First-principles data

* Hg2As3Br (space group No. 15), selenium atom occupying a bromine lattice site, growth conditions giving the lowest defect formation energy: r2SCAN+rVV10 with HSE06 band edges formation energy E_f of the defect with charge +1 for a Fermi level at the top of the valence band 0.50 eV, formation energy E_f of the defect with charge 0 for a Fermi level at the top of the valence band 1.17 eV, formation energy E_f of the defect with charge -1 for a Fermi level at the top of the valence band 1.45 eV
* HgLiCsTe2 (space group No. 119), barium atom occupying a cesium lattice site: r2SCAN+rVV10 with HSE06 band edges (1+/0) donor level above the valence band 1.49 eV, (1+/0) donor level below the conduction band 0.01 eV